DFT results

DFT (PBEsol) predicts that the band of the O-H stretch of weakly hydrogen-bonded OH bonded to Si (one mode per cell) at the reacting site before the step O-Hf(C5H5)(OH)2* + H2O → O-Hf(OH)3* + CpH (earlier: HfCp(NMe2)3 binds at O-H and loses NMe2 as HNMe2, then H2O replaces the grafted group's NMe2 with OH, releasing HNMe2 (twice)) on hydroxylated α-cristobalite SiO2(101) (single silanols, 4.9 OH/nm²) (1.6 nm² cell) (remark: not checked against measurements) has an IR intensity per cell with the field normal to the surface of 12 km/mol.